Calculations on the band of the symmetric C-H stretch of CH3 bonded to C (mixed with the antisymmetric C-H stretch of CH3 bonded to O; 2 modes per cell) at the reacting site after the step N-H* + Hf(MeCp)2Me(OMe) → N-Hf(MeCp)2(OMe)* + CH4 on β-phase Si$_3$N$_4$ (0001) surface with areal densities of 6.0 NH$_2$/nm² and 6.0 NH/nm² (in-plane cell area of 1.5 nm²) with rev-vdW-DF2 (remark: such values missed their lab check in r2SCAN+rVV10; the product may have lower forms) yield an intensity-weighted average harmonic wavenumber of 2934 cm-1.